formula & system & theory & remark & ²⁷Al isotropic hyperfine coupling constant [MHz] & ²⁷Al dipolar hyperfine coupling b (A$_{∥}$ = a$_{iso}$ + 2b) [MHz] \\
\hline
AlN (aluminum nitride) & carbon in an interstitial position, charge +1, spin 1/2, about Cs symmetry, nucleus: Al with 4 N at 1.84 to 1.91 Å, 1.91 Å from the atom with the most spin & r²SCAN on HSE06 geometries & the isotropic part lacks core polarization & -9.34 & 0.77 \\
α-aluminum oxide & tungsten in an interstitial position, charge +1, spin 1/2, about Ci symmetry, nucleus: Al with 6 O at 1.83 to 2.01 Å, 2.86 Å from the atom with the most spin, mean of 2 alike & PBEsol on HSE06 geometries & the isotropic part lacks core polarization & 12.1 & 0.58 \\